At the LDA level, perovskite CaTiO3 with 3 Ti replaced by Zr in a supercell of 8 formula units (one quasi-random cell, stress-free, space group P1, pseudocubic axes a ≤ b ≤ c) (remark: the same calculation in r2SCAN+rVV10 missed its lab check; the cell is polar, so this may be a frozen ferroelectric's response) shows a soft-mode fraction of the ionic dielectric constant along c of 0.19.
According to LDA, BaTiO3 perovskite with 1 Ti on Ba sites and 1 barium vacancy per 8 f.u. (lowest arrangement found, stress-free, space group Pm, pseudocubic axes a ≤ b ≤ c) (remark: the same calculation in r2SCAN+rVV10 missed its lab check; the cell is polar, so this may be a frozen ferroelectric's response) has a soft-mode fraction of the ionic dielectric constant along c of 0.17.